Calculated properties

| Compound | Symmetry | System | Theory | Result | expt. |
|---|---|---|---|---|---|
| monoclinic Ti<sub>4</sub>CN<sub>3</sub> | #12 | - | LDA (VWN) | density of states within about 0.2 eV of the Fermi level 0.380 states/eV per atom | - |
| orthorhombic Ta<sub>4</sub>Si<sub>3</sub>Ge | #47 | at p = 10 GPa | LAK | density of states within about 0.2 eV of the Fermi level 0.367 states/eV per atom | - |
| TaV3C4 | Cmmm | - | vdW-DF-cx | density of states within about 0.2 eV of the Fermi level 0.492 states/eV per atom | - |
| monoclinic AuB<sub>3</sub>P<sub>3</sub> | #6 | - | DFT-PBE | density of states within about 0.2 eV of the Fermi level 0.162 states/eV per atom | - |
| cubic Au<sub>8</sub>S | #216 | at p = 2 GPa | DFT-r2SCAN | density of states within about 0.2 eV of the Fermi level 0.116 states/eV per atom | - |
| trigonal Pt<sub>2</sub>Al<sub>3</sub> | #164 | - | PW91 | density of states within about 0.2 eV of the Fermi level 0.176 states/eV per atom | - |
| orthorhombic CdSnSeTe | #25 | at the lattice parameters of CdZnSeTe | DFT (LDA) | density of states within about 0.2 eV of the Fermi level 0.304 states/eV per atom; mean Fermi velocity 4.501 10⁵ m/s | - |
| Mo6PtAl | Pm-3 | - | DFT-PBEsol | density of states within about 0.2 eV of the Fermi level 0.521 states/eV per atom | - |
| monoclinic CuZnS<sub>2</sub> | #12 | - | LDA (VWN) | density of states within about 0.2 eV of the Fermi level 0.320 states/eV per atom; mean Fermi velocity 5.903 10⁵ m/s | - |
| face-centered cubic Ru | - | - | AM05 | density of states within about 0.2 eV of the Fermi level 1.025 states/eV per atom; mean Fermi velocity 7.091 10⁵ m/s; shear modulus (Hill average) 203.5 GPa; Young's modulus (Hill average) 510.6 GPa; elastic constant C11 522.6 GPa; elastic constant C12 258.8 GPa | Ru (P63/mmc): shear modulus 172.6 GPa; Ru (hcp, P63/mmc): Young's modulus 414 GPa (293 K, static) |
| MnCoSb2As2 | Pm | at 4 GPa | DFT-r2SCAN | density of states within about 0.2 eV of the Fermi level 0.360 states/eV per atom; spin polarisation near the Fermi level -38.10 %; largest spin moment on one atom 2.445 μB | - |
| hexagonal MoRu | #187 | - | DFT-PBE | density of states within about 0.2 eV of the Fermi level 0.893 states/eV per atom; mean Fermi velocity 5.123 10⁵ m/s | - |